| crystal | symmetry | case | experimental value | theory | remark | result |
|---|---|---|---|---|---|---|
| TaMo3N4 | P-3m1 | - | - | PET-OMat-S (machine-learned potential) | - | elastic stiffness c44 220.3 GPa; isotropic Poisson ratio (VRH) 0.255; polycrystalline longitudinal sound velocity 7.668 km s⁻¹; transverse acoustic velocity vT in polycrystalline form 4.398 km s⁻¹; θD from the mean sound velocity 668.7 K |
| Sn2GeMgO4 | - | sheet, -0.8% uniaxial strain along a shortest lattice vector | - | r²SCAN+rVV10 | doubtful | valence band maximum below the vacuum level 4.83 eV |
| thortveitite-type Mg2As2O7 | C2/m | -2% biaxial strain in the (001) plane | - | PBE0@PBE | - | calculated smallest direct gap 5.780 eV |
| zinc-blende ZnS | F-43m | biaxially strained by +1% in the (001) plane, cell otherwise fixed | unstrained ZnS (sphalerite, F-43m): band gap 3.6 eV | GW (G₀W₀@PBEsol) | - | calculated smallest direct gap 3.213 eV |
| ordered Hf0.5Zr0.5N | P4/nmm | biaxially strained by -2% in the (001) plane | - | DFT-PBE | - | a-axis lattice constant 3.162 angstrom; unit-cell parameter c 9.216 angstrom; D_calc 10.73 g/cc; mean nearest-neighbour distance 2.237 angstrom; shortest bond length from Hf to its first coordination sphere 2.236 angstrom; longest Hf–neighbour distance in the first coordination sphere 2.286 angstrom |
| HfSSe | - | two-dimensional (2D) nanosheet, +1.6% uniaxial strain along the shortest lattice vector, other dimensions fixed | - | DFT (LDA) | - | mean nearest-neighbour distance 2.548 angstrom; thickness excluding van der Waals radii 3.163 angstrom; shortest bond length from Se to its first coordination sphere 2.631 angstrom; longest Se–neighbour distance in the first coordination sphere 2.657 angstrom |
| CoNiSi4 | R-3m | - | - | DFT-PBEsol | - | E_f -0.55 eV/atom |
| KScAu2Al2 | Cm | - | - | DFT-PBE | - | mean distance d_avg of the 16 nearest atoms from the Sc site 3.416 angstrom |